the gas-phase dissociative ionization e⁻ + SnF3 → SnF2⁺ + F + 2 e⁻ by PBE0-D3(BJ)//ωB97X-D3(BJ) (remark: not checked against measurements) => thermochemical threshold energy at 0 K 13.51 eV